Calculated properties

Zr at the fcc Rh Σ5 (310)[001] symmetric tilt GB (one solute atom per 0.91 nm²) was studied in r2SCAN (remark: not checked against measurements), where its ΔE_seg,FS from substitutional bulk Rh, minimum-energy site on either fracture surface, negative if bound equals -0.48 eV.

Within r2SCAN, Mn at the coincidence interface of Rh(111) with N-terminated wurtzite AlN(000-1) (one solute atom per 0.75 nm², matched at 4:3 surface cells, rotated by 30°, AlN strained by -0.1% and -0.1%) (remark: not checked against measurements; an idealized interface, with no sites tried inside the AlN; includes a transfer of charge that parted faces wouldn't have) is found to have a ΔE_seg (free surface) for a solute moving from a bulk Rh substitutional site onto the AlN fracture surface, negative if bound of -1.70 eV.

Sn at the coincidence interface of Rh(111) with Si-terminated 3C-SiC(111) (one solute atom per 0.75 nm², matched at 4:3 surface cells, rotated by 30°, SiC strained by 0.7% and 0.7%) was studied in r2SCAN (remark: not checked against measurements; an idealized interface, with no sites tried inside the SiC; the conductor would break within itself first; includes a transfer of charge that parted faces wouldn't have), where its ΔE_seg (free surface) for a solute moving from a bulk Rh substitutional site onto the SiC fracture surface, negative if bound equals -0.66 eV.

Mn at the Rh(111)/bcc Ta(110) coincidence interface (one solute atom per 0.75 nm², matched at 6:5 surface cells, rotated by 19.5°, Ta strained by -0.4% and -2.4%) was studied in r2SCAN (remark: not checked against measurements; an idealized interface, with no sites tried inside the Ta; the host has moments that may be an artifact; the conductor would break within itself first), where its ΔE_seg (free surface) for a solute moving from a bulk Rh substitutional site onto the Rh fracture surface, negative if bound equals -0.28 eV.